Calculated properties

With r2SCAN, we obtain for Zr substituting for Ta in TaMo3 (space group P4/nmm) (1 in 8) a mean density of states in a window of roughly ±0.4 eV centred on E<sub>F</sub> of 0.442 states/eV per atom.

Calculations on a neutral copper vacancy (V<sub>Cu</sub>) (12-fold site) in hexagonal AuCu<sub>2</sub> (space group P6<sub>3</sub>/mmc, No. 194) (periodic cell with 36 atoms) with r2SCAN yield a mean density of states in a window of roughly ±0.4 eV centred on E<sub>F</sub> of 0.297 states/eV per atom.

Calculations on LaVO3 (space group Pnma) with PBEsol (remark: not the ground state) yield a mean density of states in a window of roughly ±0.4 eV centred on E<sub>F</sub> of 0.497 states/eV per atom, a spin polarization near the Fermi level of 83.77 % and a largest atomic spin magnetic moment of 1.493 μ_B. Experimentally, it has an ordered moment of 1.2 μB (for V).

Calculations on a neutral zinc-on-magnesium antisite (Zn<sub>Mg</sub>) in cubic MgLaCuZn (space group F-43m, No. 216) (periodic cell with 32 atoms) with PBEsol yield a mean density of states in a window of roughly ±0.4 eV centred on E<sub>F</sub> of 0.539 states/eV per atom.

Calculations on a neutral indium-on-aluminum antisite (In<sub>Al</sub>) in triclinic In<sub>5</sub>AlAs<sub>6</sub> (space group P-1, No. 2) (periodic cell with 48 atoms) with OFR2 yield a mean density of states in a window of roughly ±0.4 eV centred on E<sub>F</sub> of 0.489 states/eV per atom.

With r2SCAN, we obtain for a neutral strontium-on-gold antisite (Sr<sub>Au</sub>) in tetragonal Sr<sub>2</sub>Au (space group I4/mcm, No. 140) (periodic cell with 24 atoms) a mean density of states in a window of roughly ±0.4 eV centred on E<sub>F</sub> of 0.798 states/eV per atom.

Calculations on Sc8Si (space group I4/mmm) with optB88-vdW yield a mean density of states in a window of roughly ±0.4 eV centred on E<sub>F</sub> of 1.626 states/eV per atom.

Calculations on a neutral Cu vacancy in Ba2AgCu (space group R3m) (28-atom cell) with r2SCAN yield a mean density of states in a window of roughly ±0.4 eV centred on E<sub>F</sub> of 0.778 states/eV per atom.

Calculations on tetragonal LaIrCoP<sub>2</sub> (space group I-4m2, No. 119) with HSE03+SOC yield a mean density of states in a window of roughly ±0.4 eV centred on E<sub>F</sub> of 0.366 states/eV per atom.

With PBEsol, we obtain for nickel on the rhodium site (Ni<sub>Rh</sub>) in cubic CrFe<sub>4</sub>Rh (space group F-43m, No. 216) (sublattice concentration 1/4) (remark: doubtful) a mean density of states in a window of roughly ±0.4 eV centred on E<sub>F</sub> of 0.941 states/eV per atom, a spin polarization near the Fermi level of 3.44 %, a net μ<sub>spin</sub> per cell of 21.99 μ_B and a largest atomic spin magnetic moment of 2.135 μ_B.

With r²SCAN+SOC, we obtain for cadmium on the palladium site (Cd<sub>Pd</sub>) (site 1 of 2) in monoclinic NbWPd<sub>2</sub>Si<sub>2</sub> (space group P2<sub>1</sub>/m, No. 11) (sublattice concentration 1/8) a mean density of states in a window of roughly ±0.4 eV centred on E<sub>F</sub> of 0.422 states/eV per atom.

Calculations on Hf substituting for W in WCrCo2 (space group P4/mmm) (1 in 8) with r²SCAN-L yield a mean density of states in a window of roughly ±0.4 eV centred on E<sub>F</sub> of 0.964 states/eV per atom.